Simulation summary

We ran PBE0-D3(BJ)//ωB97X-D3(BJ) on the gas-phase dissociative ionization e⁻ + SiMe3(CH2tBu) → SiMe2(CH2tBu) + CH3⁺ + 2 e⁻ (remark: not checked against measurements) and found that its thermodynamic threshold energy at 0 K is 13.70 eV. We ran PBE0-D3(BJ)//ωB97X-D3(BJ) on the electron-induced dipolar dissociation of gaseous ZnFI into F⁻ and ZnI⁺ (remark: not checked against measurements) and found that its thermodynamic threshold energy at 0 K is 10.05 eV. We ran RPBE on rescaled r2SCAN geometries on a freestanding 1.32-nm-diameter nanowire oriented along the [100] direction of Au (Fm-3m, cubic) (32-atom repeat unit, axial transport at 300 K) (remark: not checked against measurements) and found that its ballistic Landauer conductance is 13.7 G₀, its area-specific ballistic conductance G_bal/A is 0.753 ×10¹⁵ S/m², its ballistic conductance per area normalized to the bulk value is 0.898 and its fraction of bulk conductivity at the same constant scattering time is 0.705. We ran r²SCAN on glide on (001) with slip vector 1/2[110] in PdCu3 (Pm-3m, cubic) (cut between adjacent atomic planes with a spacing of 1.84 Å) (remark: not checked against measurements) and found that its γ_usf with in-plane atomic positions held fixed and relaxation along the plane normal is 815 mJ/m², its position of the unstable stacking fault as a fraction of the slip vector (normal relaxation only) is 0.5, its ideal shear strength (atoms relaxed only normal to the slip plane) is 10.57 GPa and its generalized stacking fault energy (GSFE) at the end of the slip path, relaxed only normal to the fault plane is -43.6 mJ/m². We ran HSE06 on O(C) in cubic diamond (C) (net charge -1, electron spin 1/2, roughly Cs local symmetry) and found that its total net spin on carbon atoms is 0.90 electrons and its total net spin on oxygen atoms is 0.10 electrons. We ran r2SCAN+rVV10 on wurtzite-structure AlN with 33.3% of its cation sites occupied by Y (unstressed, disorder represented by a single Al32Y16N48 quasirandom cell) (remark: not checked against measurements) and found that its unit-cell parameter a is 3.346 Å and its c is 5.169 Å. We ran rev-vdW-DF2 on Al(N(CH3)2)(CH3)2 on the Al-terminated Al3Ti(110) surface (remark: this method missed its lab check; some starts fell apart, so it may be short-lived) and found that its adsorption energy E_ads (negative = bound) is -1.69 eV and its energy of formation from Al(s), CH4(g), NH3(g) and H2(g) is 1.15 eV. We ran HSE06 on B2 RuZr (Pm-3m, cubic) (r2SCAN-relaxed structure) and found that its ⟨v_F⟩ is 9.15 ×10⁵ m/s.